## CuAl2-type FeGe2, -1.6% axial strain in the [001] direction
r2SCAN meta-GGA results
frequency of the lowest Γ-point optical mode (negative values denote imaginary frequencies): 137.1 1/cm

## BeAgVO4 (space group No. 82)
r2SCAN meta-GGA results
remark: doubtful
direction-averaged hole mass m_h (harmonic mean): 2.578 mₑ

## ZrTi2Al4 (space group No. 139)
WC results
DOS near E_F (about ±0.2 eV): 0.772 states/eV per atom

## Sr2La2Ag2SeS5 (space group No. 8)
GGA-PBEsol results
remark: without LO-TO splitting
highest phonon wavenumber at q = 0 (without LO–TO splitting): 294 1/cm